* alpha-PtO2 (space group P-3m1): HSE06@PBE calculated smallest direct gap 3.437 eV
* magnesium oxide (MgO): SCAN calculated smallest direct gap 5.511 eV [measured: band gap 7.8 eV (magnesia)]